- Cr at the Σ17 (530)[001] symmetrical tilt grain boundary in body-centred cubic Mo, substituted for Mo where the boundary is most open, one solute atom per 0.87 nm² of grain boundary: r²SCAN (remark: this method missed its lab check) segregation energy from a substitutional site in bulk Mo (negative if bound) 0.12 eV